An O atom (bonded to 2 In and 2 Zn; 3.71 Å from the defect) at interstitial H (charge -1; as a hydroxyl; nearest metals Ga at 2.4 Å, In at 2.5 Å, Zn at 2.6 Å, In at 2.7 Å and Zn at 2.7 Å) in a-InGaZnO4 obtained at a quenching rate of 270 K ps⁻¹ was studied in r2SCAN (remark: such values missed their lab check; a learned potential made the glass; it may ionize in a larger cell; metals trap two of the electrons, and in HSE06 such forms are almost never as stable as charge +1; includes a lasting rearrangement of the glass), where its nuclear quadrupole coupling constant C_Q of ¹⁷O equals -2.99 MHz and its EFG asymmetry parameter η equals 0.85.

An O atom (bonded to 3 In and 1 Ga; 2.93 Å from the defect) at an O vacancy holding one H (charge +1; as H on metal; the missing O was bonded to 3 In and 1 Ga; nearest metals Ga at 2.0 Å, In at 2.3 Å, In at 2.4 Å, In at 2.5 Å and In at 2.9 Å) in amorphous InGaZnO_x (In/Ga/Zn molar ratio 3/1/1) was studied in r2SCAN (remark: such values missed their lab check; a learned potential made the glass), where its nuclear quadrupole coupling constant C_Q of ¹⁷O equals 2.50 MHz and its EFG asymmetry parameter η equals 0.69.

Within r2SCAN, an O atom (bonded to 4 In; 3.04 Å from the defect) at an O vacancy (charge 0; the missing O was bonded to 3 In and 1 Zn; nearest metals Zn at 1.6 Å, In at 1.9 Å, In at 2.5 Å, In at 2.9 Å and In at 3.1 Å) in amorphous InGaZnO_x (In/Ga/Zn molar ratio 3/1/2) (remark: such values missed their lab check; a learned potential made the glass; it may ionize in a larger cell) is found to have a nuclear quadrupole coupling constant C_Q of ¹⁷O of -3.32 MHz and an EFG asymmetry parameter η of 0.07.

Within LAK on r²SCAN geometries, an O atom (bonded to 2 In and 2 Zn; 2.91 Å from the defect) at an O vacancy holding two H (charge 0; as two H on metals; the missing O was bonded to 2 In and 2 Zn; nearest metals Zn at 1.9 Å, Zn at 2.3 Å, In at 2.4 Å, In at 2.6 Å and Zn at 2.7 Å) in amorphous In-Zn mixed oxide with a molar In-to-Zn ratio of 1:3 (remark: such values missed their lab check; a learned potential made the glass; includes a lasting rearrangement of the glass) is found to have a nuclear quadrupole coupling constant C_Q of ¹⁷O of 1.45 MHz.